Computed values

Compound; Space group; Case; Method; Result
ordered AlSe0.5S0.5; P-6m2; +0.8% biaxial strain in the (0001) plane; PET-OMat-S+D3(BJ) (machine-learned potential); "energy relative to the unstrained cell 1.123 meV/atom; mean in-plane stress, positive in tension 0.964 GPa"
Ga2AlAs3; P3m1; +3% biaxial strain in the (0001) plane; r2SCAN+rVV10; volume 24 Å³ per atom
AuCuV2Te4; P-6m2; -; PET-OMat-S (machine-learned potential); "shear modulus (Hill average) 7.37 GPa; Young's modulus (Hill average) 20.94 GPa; elastic constant C11 35.08 GPa; elastic constant C12 32.43 GPa; elastic constant C13 44.36 GPa; elastic constant C33 180.0 GPa"
Al3Sc2YN6; C2/m; -1% biaxial strain in the (001) plane; PET-OMAD-S (machine-learned potential); volume 10 Å³ per atom